## reaction MoCl5* + Al* → MoCl4* + AlCl* on Mo(321) precovered with 5.4 Al per nm², periodic surface cell of 1.11 square nanometres
rev-vdW-DF2 results
remark: this method missed its lab check on clean surfaces' barriers; it may split as it lands
barrier height from the separately adsorbed reactants: 0.22 eV

## the reaction hfac* + CH3OH* → Hhfac* + CH3O* on Rh(100), Hhfac: hexafluoroacetylacetone (enol), hfac: hexafluoroacetylacetonate
RPBE//rev-vdW-DF2 results
remark: a lower minimum lies just before the saddle
barrier height from the separately adsorbed reactants: 0.28 eV

## the reaction Ir(EtCp)(cod)* + H* → Ir(cod)* + EtCpH* on Ir(100), EtCpH: 1-ethylcyclopentadiene, cod: 1,5-cyclooctadiene
r2SCAN+rVV10//rev-vdW-DF2 results
remark: the same calculation in rev-vdW-DF2 missed its lab check; the path may rise further; only an estimate, as no saddle converged
barrier height from the separately adsorbed reactants: 0.39 eV

## the reaction Ru(Me-amd)2(CO)2* + H* → Ru(Me-amd)(CO)2* + HMe-amd* on Ru(10-15) precovered with 11.8 H per nm², 1.69 nm² cell, HMe-amd: N,N'-dimethylacetamidine, Me-amd: N,N'-dimethylacetamidinate
RPBE//rev-vdW-DF2 results
remark: an adsorbed state may be short-lived; the barrier may be far too high, as the path may not begin at the reactant's lowest pose; the barrier may be too low, as DFT didn't follow the whole path; DFT didn't follow the whole path
barrier height from the separately adsorbed reactants: 2.06 eV